Computed values

| compound | symmetry | case | method | result |
|---|---|---|---|---|
| monoclinic Cd5BeS3Te3 | Cm, #8 | -2.4% (001) biaxial strain | DFT-r2SCAN | CBM effective mass 0.15 m₀ |
| Ir2GaB | Cmcm | - | DFT-r2SCAN | near-Fermi-level density of states (DOS, window half-width ≈ 0.2 eV) 0.266 states/eV per atom |